- C40 tantalum disilicide (21-31): r²SCAN surface energy 2.3 J/m²
- Mn<sub>3</sub>CoP<sub>4</sub> (Pm, #6): r2SCAN+DMFT at 600 K with a fixed double counting magnetic ions' share of the states at the poorer edge of the gap by DMFT, taken as 0 if there is no gap or a wide band sets it 0.00 %
- ordered Zr<sub>0.25</sub>Ti<sub>0.75</sub> (P6<sub>3</sub>/mmc, #194): r²SCAN formation energy 0.0 eV per atom
- W3P (I-42m), (110) surface: r²SCAN surface energy 1.8 J/m²
- Sr<sub>3</sub>Ni<sub>2</sub>Cu<sub>4</sub>P<sub>6</sub> (I4/mmm, #139): r²SCAN formation energy -0.7 eV per atom
- Zr<sub>5</sub>GaSn<sub>3</sub> (P6<sub>3</sub>/mcm, #193): r²SCAN net magnetic moment 0.0 μB per atom
- Cu3Mo2O9 (P-1): r2SCAN+DMFT at 600 K, paramagnetic largest instantaneous local moment along one axis by DMFT 0.93 μB, paramagnet's largest lasting local moment along one axis by DMFT 0.83 μB
- CoTi2O5 (Cmcm): r2SCAN+U shear modulus 70 GPa, Young's modulus 188 GPa